Calculated properties

Cd3CoS4 (space group Amm2) was studied in PET-OMat-S (machine-learned potential) (remark: without LO-TO splitting), where its maximum zone-center phonon frequency (no LO-TO splitting) equals 296 cm-1. ZrS2 (space group P-3m1) (-1% biaxial strain in the (0001) plane) was studied in B3LYP, where its computed direct gap E_g,dir equals 2.651 eV. orthorhombic Y3MnB7 (space group No. 63) was studied in DFT-PBEsol, where its mean density of states in a window of roughly ±0.4 eV centred on E_F equals 0.316 states/eV per atom, its spin polarization near E_F equals -13.74 % and its largest atomic spin magnetic moment equals 0.271 μ_B. TiHfCN (space group P4/mmm) was studied in DFT (r2SCAN), where its atomic volume equals 11.0 Å³/atom.